First-principles data

With HSE06, we obtain for F substituting for O neighboring Ge substituting for Al (FO–GeAl) in alpha-Al2O3 (charge -1, spin 1/2, about C1 symmetry, nucleus: O with 3 Al at 1.77 to 1.87 Å, 2.72 Å from the atom with the most spin) (remark: this charge is never the stable one) a ¹⁷O HFC principal value A_ii (lowest in magnitude) of -35.6 MHz, an oxygen-17 hyperfine interaction tensor eigenvalue with the middle absolute value of -35.8 MHz, a ¹⁷O principal hyperfine coupling constant (largest in magnitude) of -51.0 MHz and a core-polarization contribution to the ¹⁷O isotropic hyperfine coupling constant of 3.38 MHz.

Calculations on Fe substituting for Hf (FeHf) in HfZrO4 [Pc] (polar orthorhombic phase, Hf and Zr in alternate (001) planes, charge +1, spin 5/2, about C1 symmetry, nucleus: O with 1 Fe at 2.16 Å, 1 Hf at 2.29 Å and 1 Zr at 2.33 Å, 2.16 Å from the atom with the most spin) with HSE06 (remark: a lower, rearranged state exists) yield a ¹⁷O HFC principal value A_ii (lowest in magnitude) of 0.91 MHz, an oxygen-17 hyperfine interaction tensor eigenvalue with the middle absolute value of 8.73 MHz, a ¹⁷O principal hyperfine coupling constant (largest in magnitude) of -66.9 MHz and a core-polarization contribution to the ¹⁷O isotropic hyperfine coupling constant of 23.9 MHz.

Calculations on Nb substituting for Hf neighboring an O-site vacancy (NbHf–VO) in monoclinic HfO2 (charge -2, spin 1/2, on the O site with 4 Hf at a mean 2.20 Å, about C1 symmetry, nucleus: O with 3 Hf at 2.03 to 2.15 Å, 3.5 Å from the atom with the most spin) with HSE06 yield a ¹⁷O HFC principal value A_ii (lowest in magnitude) of -4.88 MHz, an oxygen-17 hyperfine interaction tensor eigenvalue with the middle absolute value of -4.99 MHz, a ¹⁷O principal hyperfine coupling constant (largest in magnitude) of -13.8 MHz and a core-polarization contribution to the ¹⁷O isotropic hyperfine coupling constant of 2.27 MHz.

With HSE06, we obtain for Li substituting for Ga neighboring Zn substituting for Ga (LiGa–ZnGa) in monoclinic Ga2O3 (charge 0, spin 1/2, on the Ga site with 4 O at a mean 1.84 Å and the Ga site with 4 O at a mean 1.84 Å, about C1 symmetry, nucleus: O with 2 Ga at 1.85 to 1.96 Å and 1 Zn at 1.94 Å, 2.28 Å from the atom with the most spin) a ¹⁷O HFC principal value A_ii (lowest in magnitude) of -27.3 MHz, an oxygen-17 hyperfine interaction tensor eigenvalue with the middle absolute value of -27.4 MHz, a ¹⁷O principal hyperfine coupling constant (largest in magnitude) of -188 MHz and a core-polarization contribution to the ¹⁷O isotropic hyperfine coupling constant of 45.6 MHz.